In2O3 with an amorphous structure, O atom (bonded to 4 In at 2.11 to 2.30 Å) (the lower in coupling of 2 such), defect-free quenched configuration #3 by LAK on r2SCAN geometries (remark: such values missed their lab check; a learned potential made the glass) => C_Q(¹⁷O) 1.99 MHz
amorphous In-Ga-Zn oxide (In:Ga:Zn = 4:2:3), O atom (bonded to 2 In, 1 Ga and 1 Zn; 2.77 Å from the defect) at an O vacancy holding one H (charge -1; as H on metal; the missing O was bonded to 1 In, 1 Ga and 2 Zn; nearest metals Zn at 1.6 Å, In at 2.0 Å, In at 2.2 Å, Zn at 2.3 Å and Ga at 3.0 Å) by LAK on r2SCAN geometries (remark: such values missed their lab check; a learned potential made the glass; it may ionize in a larger cell; metals trap two of the electrons, and in HSE06 such forms are almost never as stable as charge +1) => C_Q(¹⁷O) 1.74 MHz
underdense amorphous InGaZnO4 of density 4.75 g/cm³, O atom (bonded to 2 Ga; to 1 In and 2 Ga without the defect; 3.57 Å from the defect) at an O vacancy holding one H (charge -1; as H on metal; the missing O was bonded to 2 In and 1 Ga; nearest metals Ga at 1.9 Å, In at 2.0 Å, In at 2.2 Å, Zn at 3.3 Å and Zn at 3.4 Å) by LAK on r2SCAN geometries (remark: such values missed their lab check; a learned potential made the glass; the structure isn't a minimum in HSE06; metals trap two of the electrons, and in HSE06 such forms are almost never as stable as charge +1) => C_Q(¹⁷O) -4.26 MHz
amorphous In-Ga-Zn oxide (In:Ga:Zn = 3:1:2), O atom (bonded to 4 In; 3.01 Å from the defect) at an O vacancy holding one H (charge +1; as H on metal; the missing O was bonded to 3 In and 1 Zn; nearest metals Zn at 1.7 Å, In at 2.2 Å, In at 2.5 Å, In at 2.6 Å and In at 3.4 Å) by r²SCAN (remark: such values missed their lab check; a learned potential made the glass; includes a lasting rearrangement of the glass) => C_Q(¹⁷O) 1.44 MHz, quadrupolar asymmetry parameter ηQ 0.72
amorphous In-Ga-Zn oxide (In:Ga:Zn = 10:1:1), O atom (bonded to 4 In; 2.68 Å from the defect) at an O vacancy holding two H (charge +2; as one H on metal and a hydroxyl; the missing O was bonded to 4 In; nearest metals In at 2.1 Å, In at 2.2 Å, In at 2.3 Å, In at 2.3 Å and In at 3.4 Å) by LAK on r2SCAN geometries (remark: such values missed their lab check; a learned potential made the glass) => C_Q(¹⁷O) -1.86 MHz
amorphous phase of In-Ga-Zn-O with 1:4:1 cation stoichiometry, O atom (bonded to 1 In, 1 Ga and 1 Zn; 3.60 Å from the defect) at an O vacancy holding two H (charge +2; as one H on metal and a hydroxyl; the missing O was bonded to 1 In and 2 Ga; nearest metals Ga at 1.6 Å, Ga at 2.0 Å, In at 2.6 Å, Ga at 3.2 Å and Ga at 3.3 Å) by LAK on r2SCAN geometries (remark: such values missed their lab check; a learned potential made the glass) => C_Q(¹⁷O) 4.83 MHz
amorphous phase of In-Ga-Zn-O with 5:1:6 cation stoichiometry, O atom (bonded to 1 Ga and 2 Zn at 1.82 to 1.99 Å), defect-free quenched configuration #2 by LAK on r2SCAN geometries (remark: such values missed their lab check; a learned potential made the glass) => C_Q(¹⁷O) -2.75 MHz
amorphous phase of In-Ga-Zn-O with 3:1:1 cation stoichiometry, O atom (bonded to 3 In at 2.03 to 2.09 Å), defect-free quenched configuration #2 by r²SCAN (remark: such values missed their lab check; a learned potential made the glass) => C_Q(¹⁷O) 4.93 MHz, quadrupolar asymmetry parameter ηQ 0.35
In-Ga-O in the amorphous phase (In:Ga at. ratio 2:1), O atom (bonded to 3 In at 2.06 to 2.23 Å), defect-free quenched configuration #1 by LAK on r2SCAN geometries (remark: such values missed their lab check; a learned potential made the glass) => C_Q(¹⁷O) -2.75 MHz
amorphous In-Ga-Zn oxide (In:Ga:Zn = 1:1:2), O atom (bonded to 2 Ga and 1 Zn; 2.85 Å from the defect) at interstitial H (charge -1; as a hydroxyl; nearest metals Zn at 2.5 Å, Zn at 2.5 Å, Zn at 2.6 Å, Ga at 2.7 Å and In at 2.8 Å) by HSE06 on r2SCAN geometries (remark: such values missed their lab check; a learned potential made the glass; metals trap two of the electrons, and in HSE06 such forms are almost never as stable as charge +1; includes a lasting rearrangement of the glass) => C_Q(¹⁷O) 6.02 MHz
In-Zn-O in the amorphous phase (In:Zn at. ratio 1:5), O atom (bonded to 4 Zn; 3.47 Å from the defect) at interstitial H (charge +1; as a hydroxyl; nearest metals Zn at 2.4 Å, Zn at 2.5 Å, Zn at 2.6 Å, Zn at 2.6 Å and Zn at 2.7 Å) by LAK on r2SCAN geometries (remark: such values missed their lab check; a learned potential made the glass; includes a lasting rearrangement of the glass; the sign means little, as η is near 1) => C_Q(¹⁷O) 0.94 MHz
amorphous In-Ga oxide (In:Ga = 1:1), O atom (bonded to 1 In and 2 Ga; 3.16 Å from the defect) at interstitial H (charge -1; as a hydroxyl; nearest metals In at 2.6 Å, In at 2.7 Å, Ga at 2.8 Å, In at 2.8 Å and In at 3.0 Å) by r²SCAN (remark: such values missed their lab check; a learned potential made the glass; the structure isn't a minimum in HSE06; metals trap two of the electrons, and in HSE06 such forms are almost never as stable as charge +1; includes a lasting rearrangement of the glass) => C_Q(¹⁷O) 4.69 MHz, quadrupolar asymmetry parameter ηQ 0.55
In-Zn-O in the amorphous phase (In:Zn at. ratio 1:1), O atom (bonded to 1 In and 3 Zn at 1.91 to 2.25 Å), defect-free quenched configuration #2 by HSE06 on r2SCAN geometries (remark: such values missed their lab check; a learned potential made the glass; the sign means little, as η is near 1) => C_Q(¹⁷O) -1.23 MHz
amorphous In-Zn oxide (In:Zn = 5:1), O atom (bonded to 3 In at 2.09 to 2.13 Å), defect-free, quenched sample 1 by r2SCAN with semicore states (remark: such values missed their lab check; a learned potential made the glass) => C_Q(¹⁷O) 5.19 MHz
In-Zn-O in the amorphous phase (In:Zn at. ratio 1:3), O atom (bonded to 1 In and 4 Zn; 2.92 Å from the defect) at an O vacancy holding one H (charge +1; as H on metal; the missing O was bonded to 2 In and 2 Zn; nearest metals Zn at 1.8 Å, In at 2.2 Å, In at 2.4 Å, Zn at 2.6 Å and Zn at 3.0 Å) by r²SCAN (remark: such values missed their lab check; a learned potential made the glass) => C_Q(¹⁷O) 2.29 MHz, quadrupolar asymmetry parameter ηQ 0.48
Ga-Zn-O in the amorphous phase (Ga:Zn at. ratio 5:1), O atom (bonded to 3 Ga; 3.10 Å from the defect) at interstitial H (charge +1; as a hydroxyl; nearest metals Ga at 2.3 Å, Ga at 2.4 Å, Zn at 2.4 Å, Ga at 2.7 Å and Ga at 2.8 Å) by LAK on r2SCAN geometries (remark: such values missed their lab check; a learned potential made the glass) => C_Q(¹⁷O) 4.61 MHz
amorphous phase of In-Ga-Zn-O with 2:1:1 cation stoichiometry, O atom (bonded to 2 In and 2 Ga; 3.09 Å from the defect) at an O vacancy (charge 0; the missing O was bonded to 3 In and 1 Zn; nearest metals In at 1.8 Å, In at 2.0 Å, Zn at 2.1 Å, In at 2.6 Å and Ga at 3.3 Å) by LAK on r2SCAN geometries (remark: such values missed their lab check; a learned potential made the glass) => C_Q(¹⁷O) -3.10 MHz
Ga2O3 with an amorphous structure, O atom (bonded to 3 Ga; 3.29 Å from the defect) at interstitial H (charge +1; as a hydroxyl; nearest metals Ga at 2.5 Å, Ga at 2.6 Å, Ga at 2.6 Å, Ga at 3.2 Å and Ga at 3.3 Å) by HSE06 on r2SCAN geometries (remark: such values missed their lab check; a learned potential made the glass; the sign means little, as η is near 1) => C_Q(¹⁷O) 4.89 MHz
amorphous phase of In-Ga-Zn-O with 1:3:2 cation stoichiometry, O atom (bonded to 1 In and 2 Ga; 4.00 Å from the defect) at interstitial H (charge -1; as H on metal; nearest metals In at 1.7 Å, Zn at 1.9 Å, Ga at 2.3 Å, Ga at 2.9 Å and In at 3.3 Å) by r²SCAN (remark: such values missed their lab check; a learned potential made the glass; usually not the lowest form at this charge) => C_Q(¹⁷O) 4.85 MHz, quadrupolar asymmetry parameter ηQ 0.34
amorphous phase of In-Ga-Zn-O with 1:1:4 cation stoichiometry, O atom (of a hydroxyl; neighbours Zn at 2.02 Å (which has 4 O), In at 2.10 Å (4 O), Zn at 2.34 Å (5 O); H at 1.009 Å; 1.01 Å from the defect) at interstitial H (charge -1; as a hydroxyl; nearest metals In at 2.5 Å, Zn at 2.7 Å, Zn at 2.7 Å, Zn at 2.7 Å and Zn at 2.7 Å) by HSE06 on r2SCAN geometries (remark: such values missed their lab check; a learned potential made the glass; metals trap two of the electrons, and in HSE06 such forms are almost never as stable as charge +1; includes a lasting rearrangement of the glass; the sign means little, as η is near 1) => C_Q(¹⁷O) 4.84 MHz, quadrupolar asymmetry parameter ηQ 0.85
amorphous In-Ga-Zn oxide (In:Ga:Zn = 3:2:1), O atom (bonded to 2 In and 1 Ga; 3.68 Å from the defect) at interstitial H (charge +1; as a hydroxyl; nearest metals In at 2.5 Å, In at 2.7 Å, In at 2.7 Å, In at 2.9 Å and Ga at 2.9 Å) by HSE06 on r2SCAN geometries (remark: such values missed their lab check; a learned potential made the glass) => C_Q(¹⁷O) 6.03 MHz
amorphous phase of In-Ga-Zn-O with 5:1:3 cation stoichiometry, O atom (bonded to 3 In; 3.98 Å from the defect) at interstitial H (charge -1; as H on metal; nearest metals Zn at 1.7 Å, Ga at 1.7 Å, Zn at 2.8 Å, Zn at 2.9 Å and Ga at 3.1 Å) by r²SCAN (remark: such values missed their lab check; a learned potential made the glass; usually not the lowest form at this charge; includes a lasting rearrangement of the glass) => C_Q(¹⁷O) -4.16 MHz, quadrupolar asymmetry parameter ηQ 0.82
Ga-Zn-O in the amorphous phase (Ga:Zn at. ratio 2:1), O atom (bonded to 2 Ga and 1 Zn; 3.95 Å from the defect) at interstitial H (charge +1; as a hydroxyl; nearest metals Zn at 2.2 Å, Zn at 2.4 Å, Zn at 2.5 Å, Ga at 2.7 Å and Zn at 2.9 Å) by r²SCAN (remark: such values missed their lab check; a learned potential made the glass) => C_Q(¹⁷O) 5.63 MHz, quadrupolar asymmetry parameter ηQ 0.67
amorphous phase of In-Ga-Zn-O with 1:3:6 cation stoichiometry, O atom (bonded to 1 In, 1 Ga and 2 Zn at 1.86 to 2.36 Å), defect-free quenched configuration #4 by HSE06 on r2SCAN geometries (remark: such values missed their lab check; a learned potential made the glass; the sign means little, as η is near 1) => C_Q(¹⁷O) 1.87 MHz